First-principles data

HSE06 on r²SCAN geometries run on a-InGaZnO4 (low density, 5.24 g/cc), O atom (bonded to 1 In, 1 Ga and 1 Zn; 2.33 Å from the defect) at interstitial H (charge -1; as a hydroxyl; nearest metals Zn at 2.4 Å, Zn at 2.4 Å, Ga at 2.7 Å, In at 3.0 Å and Zn at 3.4 Å) (remark: such values missed their lab check; a learned potential made the glass; metals trap two of the electrons, and in HSE06 such forms are almost never as stable as charge +1; includes a lasting rearrangement of the glass) finished: C_Q(¹⁷O) = -4.48 MHz
r2SCAN run on polar orthorhombic (Pca21) Hf0.5Zr0.5O2 with Sc on 6.25% of the cation sites and compensating vacancies on 1.56% of the O sites, stress-free, one quasi-random Hf15Zr15Sc2O63 cell, single domain, axis 1 the long one and 3 along the polarization as counted from fluorite (remark: not checked against measurements) finished: elastic stiffness constant C44 = 84 GPa, elastic stiffness constant C55 = 81 GPa, elastic stiffness constant C66 = 117 GPa